Q: What does r2SCAN+rVV10 give for NpHICl [R3m]?
A: The layer thickness between outermost nuclei is 3.93 Å, the layer strain when freed is 0.0 %, the layer spacing in the crystal is 7.10 Å and the shortest contact between layers is 3.94 Å.

Q: What does r2SCAN give for a (101)-oriented V2AlO4 surface [I4_1/amd] (outermost layer V, subsurface Al and, on the other side, outermost layer Al, subsurface 4 O)?
A: The mean surface energy is 2.25 J/m² and the mean tensile surface stress averaged over directions is 0.1 N/m.

Q: What does r2SCAN give for a (100)-oriented C15 Rh2Eu surface (outermost layer a half layer of Eu, subsurface 2 Rh)?
A: The surface energy is 1.65 J/m².

Q: What does r2SCAN give for a (111)-oriented Zn23Y6 surface [Fm-3m] (outermost layer 3 Zn, subsurface Zn and, on the other side, outermost layer Zn, subsurface 3 Zn)?
A: The mean surface energy is 1.32 J/m² and the mean tensile surface stress averaged over directions is 1.5 N/m.

Task: estimate the r2SCAN result for a (102)-oriented Zn4O3S surface [I-42m] (outermost layer Zn, subsurface Zn2O3S).
Answer: surface energy 0.80 J/m²

Task: estimate the r2SCAN+U result for the (110) surface of SrNi2Fe(PO4)3 [Imma] (ending in half a plane of Fe over O).
Answer: filled surface states above valence top 0.17 eV, empty surface states below conduction bottom 1.59 eV and tensile surface stress averaged over directions 0.5 N/m

Task: estimate the r2SCAN+rVV10 result for a (001)-oriented VS3 surface [P2_1/m] (outermost layer 2 S, subsurface V, from the bulk band edges).
Answer: ionization potential 5.15 eV

Task: estimate the r2SCAN result for the (1110) surface of Zn5SeS4 [I-4m2] (ending in Zn5SeS4 over Zn5SeS4).
Answer: outer atoms move out from slab middle (Zn) -0.44 Å, outer atoms move out from slab middle (S) 0.10 Å and outer atoms move out from slab middle (Se) 0.27 Å

Q: What does r2SCAN+U give for the (001) surface of RbVO(PO4) [P212121] (ending in O over 2 O)?
A: The filled surface states above valence top is 0.11 eV, the empty surface states below conduction bottom is 0.98 eV and the tensile surface stress averaged over directions is -0.2 N/m.

Task: estimate the r2SCAN with HSE06 band edges result for CaZn(CO3)2 [R-3] (remark: only lower bounds).
Answer: n type limit below conduction band 2.01 eV

Q: What does r2SCAN+rVV10 give for a (001)-oriented AlPSe3S surface [P1] (outermost layer a half layer of P, subsurface 2 Se, from the bulk band edges)?
A: The ionization potential is 6.22 eV.

Task: estimate the r2SCAN result for the hydrogen–vacancy complex (H_i–v_Ge) in alpha-quartz germania (remark: v_Ge–H_i(+1) can rearrange into a lower defect; v_Ge–H_i can rearrange into a lower defect; v_Ge can rearrange into a lower defect).
Answer: binding energy (positive if they attract) (v_Ge(0) + H_i(+1) → v_Ge–H_i(+1)) 1.55 eV